Calculated properties

r²SCAN+rVV10//rev-vdW-DF2 run on NH₂NH* → NH₂* + NH* on Rh(100) (remark: the same calculation in rev-vdW-DF2 missed its lab check) finished: activation energy from the adsorbed reactant = 0.62 eV
optB88-vdW//rev-vdW-DF2 run on the reaction AlH(CH3)2* → Al(CH3)2* + H* on Al/Sc-terminated Al3Sc(111) precovered with 5.2 I per nm², 1.16 nm² cell (remark: the same calculation in rev-vdW-DF2 missed its lab check on clean surfaces' barriers; an adsorbed state may be short-lived) finished: activation energy from the adsorbed reactant = 0.10 eV
r²SCAN+rVV10//rev-vdW-DF2 run on formation of SiCl* and Cl* from adsorbed SiCl₂ on (010)-oriented ScSi with Sc/Si surface termination (Miller indices for c < a < b) (remark: the same calculation in rev-vdW-DF2 missed its lab check; the saddle is mainly another motion than the bond's breaking) finished: activation energy from the adsorbed reactant = 0.01 eV, apparent activation energy relative to the gas-phase reactant = -3.42 eV
RPBE//rev-vdW-DF2 run on reaction Ir(MeCp)(cod)* → Ir(cyclo[C(CH2)CHCHCHCH])(cod)* + H* on Ir(111) precovered with 5.6 NH per nm², 1.61 nm² cell, cod: 1,5-cyclooctadiene (remark: the layer has a lower arrangement that the search missed; the barrier may be too high, as the path starts above the reactants' lowest state; the search may have missed a lower arrangement of the layer; the reactant is unbound in this method, so this means little) finished: activation energy from the adsorbed reactant = 1.41 eV